First-principles data

We ran PBE on the cation-first AlGaAsSb/Ga3InAs4 interface with Ga3InAs4 under +1% strain (remark: positive if it keeps its carrier in the second material) and found that its valence band offset is -0.147 eV and its conduction band offset (CBO) is 0.445 eV. We ran LDA on AlIn3PAs3 on +0.25%-strained AlIn3As4 (cation first, with Ge–Ge pairs) (remark: positive if it keeps its carrier in the second material) and found that its valence band offset is 0.370 eV and its conduction band offset (CBO) is -0.193 eV.